Q: What does r2SCAN+D3(BJ)-ATM give for neutral antisite Cu on the Al sublattice in rhombohedral Cu4Al3 in R-3, No. 148 (cell size N_atoms = 28)?
A: The DOS within ~0.4 eV of E_F is 0.174 states/eV per atom.

Task: estimate the GGA-PBEsol result for Bi substituting for Ta in α-Ta2C in P-3m1 (1 in 18).
Answer: DOS within ~0.4 eV of E_F 0.300 states/eV per atom